{"compound": "monoclinic scandium iridium oxide ScIrO₄", "space_group": "No. 14", "system": "neutral O vacancy, μ_O at the O-rich limit", "method": "r²SCAN", "E_form [eV]": 2.9}